Simulation summary

ordered In1.5Ga0.5SeS2 (P1) was studied in PBE, where its energy of mixing ΔE_mix (reference states: In3GaS6 and In3GaSe6, both in space group R3) equals 8.008 meV per atom.